Computed values

* AgPd<sub>2</sub>Mg (P4/mmm), at the lattice parameters of MgPd<sub>2</sub>Zn: HSE12s density of states N(E) averaged over approximately E<sub>F</sub> ± 0.2 eV 0.197 states/eV per atom, average Fermi velocity 11.08 10⁵ m/s
* CaPbTe2 (R-3m): DD-r2SCANH calculated min. direct gap 2.271 eV
* Ag2PS3 (Imm2): DFT (PBEsol) wavenumber of the lowest-lying optical phonon at the Brillouin zone centre (negative if imaginary) 44.03 1/cm
* As<sub>2</sub>TeSeCl<sub>2</sub> (P-1): rVV10 atomic volume 27 A^3/atom
* RhMo (P4/mmm): HSE12s atomic volume 14 A^3/atom
* Zn<sub>3</sub>Cu (I4/mmm): N12 density of states N(E) averaged over approximately E<sub>F</sub> ± 0.2 eV 0.264 states/eV per atom, average Fermi velocity 10.86 10⁵ m/s
* zincblende Si<sub>0.5</sub>Ge<sub>0.5</sub> (F-43m), +1.2% biaxial strain parallel to (111): r2SCAN meta-GGA atomic volume 22 A^3/atom
* HgPbSTe (Pmm2): HSE06 hybrid DFT calculated min. direct gap 1.494 eV, hole eff. mass (directional harmonic avg.) 0.760 m_0
* InPdPtSc (F-43m): DFT (PBEsol) elastic modulus C<sub>44</sub> 73.99 GPa, ħω_p (directional average) 5.833 eV, bulk resistivity × MFP, directional mean 10.03 10⁻¹⁶ Ω m², Poisson's ratio (Voigt–Reuss–Hill average) 0.384
* Al<sub>3</sub>Ru<sub>2</sub>Ti (P4/mmm): rSCAN formation energy per atom -0.6 eV per atom
* HgCa<sub>3</sub>F<sub>8</sub> (Pm-3m): r2SCAN meta-GGA (remark: doubtful: two programs disagree under PBEsol) κ<sub>l</sub>,avg (300 K) 4.233 W m⁻¹ K⁻¹, mean phonon thermal conductivity κ<sub>ph</sub> at 300 K, excluding phonon-isotope scattering 4.245 W m⁻¹ K⁻¹
* CrP<sub>2</sub> (chromium diphosphide) (P-6m2): PET-OMat-S+D3(BJ) (machine-learned potential) wavenumber of the lowest-lying optical phonon at the Brillouin zone centre (negative if imaginary) 301.0 1/cm
* ScYS<sub>3</sub> (C2/m): DD-r2SCANH calculated band gap 3.0 eV
* ordered CsLaZn<sub>0.5</sub>Cd<sub>0.5</sub>Se<sub>3</sub> (Amm2): DFT (PBEsol) (remark: without LO-TO splitting) maximum zone-center phonon frequency (no LO-TO splitting) 225 1/cm
* LiAuY (Cm): r2SCAN+SOC density of states N(E) averaged over approximately E<sub>F</sub> ± 0.4 eV 0.671 states/eV per atom
* ordered Ba<sub>0.5</sub>Sr<sub>0.5</sub>HfO<sub>3</sub> (R3), 2.5 GPa: DFT (PBEsol) atomic volume 15 A^3/atom
* orthorhombic germanium monosulfide (Pnma): optB88-vdW (remark: without LO-TO splitting) maximum zone-center phonon frequency (no LO-TO splitting) 311 1/cm
* Si2Se3O (C2): rSCAN (remark: doubtful: it includes the strain energy of another functional's geometry) energy of mixing ΔE<sub>mix</sub> (reference states: SiO<sub>2</sub> and SiSe<sub>2</sub>, both in space group I-42d) 111.4 meV atom⁻¹
* Ga<sub>2</sub>Zn<sub>2</sub>Y (I4/mmm), 1.5 GPa: DFT (PBEsol) atomic volume 17 A^3/atom
* ordered Sc<sub>0.6</sub>In<sub>0.4</sub>N (I4/mmm): DFT-LDA G<sub>VRH</sub> 134.7 GPa, Hill Young's modulus E<sub>H</sub> 333.5 GPa, elastic modulus C<sub>11</sub> 418.2 GPa, elastic modulus C<sub>12</sub> 96.53 GPa, elastic modulus C<sub>13</sub> 132.3 GPa
* YNbS4 (P2/c): optB88-vdW calculated band gap 0.8 eV
* Ni<sub>2</sub>Mo<sub>3</sub>Ta (Fmm2): DFT (PBEsol) density of states N(E) averaged over approximately E<sub>F</sub> ± 0.2 eV 0.949 states/eV per atom, G<sub>VRH</sub> 113.0 GPa, Hill Young's modulus E<sub>H</sub> 296.5 GPa, Poisson's ratio (Voigt–Reuss–Hill average) 0.312, longitudinal sound speed in the polycrystalline material 5.991 km/s, S-wave velocity of the polycrystalline material 3.132 km/s
* AlCrS<sub>3</sub> (Cmc2<sub>1</sub>), at the lattice parameters of CrAlSe<sub>3</sub>: PBEsol0 largest single-site spin moment (m<sub>max</sub>) 3.122 Bohr magnetons
* PtSiGe (Pmn2<sub>1</sub>): MACE-MPA-0 (machine-learned potential) bulk modulus K 130 GPa
* WPbF<sub>6</sub> (R-3): SevenNet-0 (machine-learned potential) G<sub>VRH</sub> 7.17 GPa, Hill Young's modulus E<sub>H</sub> 17.43 GPa, elastic modulus C<sub>11</sub> 16.44 GPa, elastic modulus C<sub>12</sub> 0.48 GPa, elastic modulus C<sub>13</sub> 12.51 GPa, elastic modulus C<sub>33</sub> 32.91 GPa
* TiMn<sub>2</sub>Mg<sub>2</sub> (I4/mmm): r2SCAN meta-GGA (remark: doubtful) density of states N(E) averaged over approximately E<sub>F</sub> ± 0.2 eV 0.594 states/eV per atom, spin polarization near the Fermi level -23.41 %, largest single-site spin moment (m<sub>max</sub>) 3.681 Bohr magnetons
* CsCu2VS4 (Ama2): optB88-vdW electron effective mass m* 3.44 m_0
* BaLaO (P4/nmm): r2SCAN meta-GGA atomic volume 40 A^3/atom
* CuGa3Sb2Se2 (P-4m2), on the lattice of CuGa3As2Se2: r2SCAN meta-GGA calculated min. direct gap 0.202 eV
* TaNb4 (R-3m): HSE06 hybrid DFT formation energy per atom 0.0 eV per atom
* Y2CoRu3P4 (C222), +2% biaxial strain in the (001) plane, other dimensions held: vdW-DF3-opt2 density of states N(E) averaged over approximately E<sub>F</sub> ± 0.2 eV 0.580 states/eV per atom
* B<sub>5</sub>N<sub>4</sub>As (I-4m2): GFN1-xTB (tight binding) (remark: without LO-TO splitting) maximum zone-center phonon frequency (no LO-TO splitting) 1062 1/cm